At the DFT-r2SCAN level, PdPtCuAl (F-43m) shows an interband ε2 (0.5 eV) of 69, an interband ε2 (0.75 eV) of 24, an interband ε2 (1 eV) of 9.9, an interband ε2 (1.25 eV) of 7.8, an interband ε2 (1.5 eV) of 11 and an interband ε2 (2 eV) of 12.

At the r2SCAN+rVV10 level, MoSe8V3 (Pm, No. 6) shows a site moments (Mo) of 0.03 μB.

At the DFT-r2SCAN level, Ce3MnNa4S8 (R-3m, No. 166) shows a nearest neighbours (Mn–S) of 2.72 Å, a nearest neighbours (Ce–S) of 2.80 Å and a nearest neighbours (Na–S) of 2.91 Å.

According to r2SCAN+U, Cl2F4K2W (C2/m, No. 12) has a field gradient Vzz (Cl) of 12.5 ×10²¹ V/m², a field gradient's asymmetry (Cl) of 0.04, a quadrupole coupling size (Cl) of 24.6 MHz, a highest NQR line (Cl) of 12.3 MHz, a field gradient Vzz (F) of 8.00 ×10²¹ V/m² and a field gradient's asymmetry (F) of 0.65.

At the DFT-r2SCAN level, Cr3Se6Tl2 (C2/m, No. 12) shows a mean Bader charge (Tl) of 0.61 e, a mean Bader charge (Cr) of 1.25 e and a mean Bader charge (Se) of -0.83 e.

At the DFT-HSE06 level, Cu2V3W(PO4)6 (P1) shows a calculated band gap of 0.00 eV.

According to r2SCAN+rVV10, Ag2BaBiSb (P4/nmm, No. 129) has an interband ε2 (3 eV) of 15 and an interband ε2 (5 eV) of 6.5.

At the DFT-r2SCAN level, Ca8MgN4 (I4/m, No. 87) shows a magnetisation of 0.031 T and a spin polarisation at Fermi level of 16 %.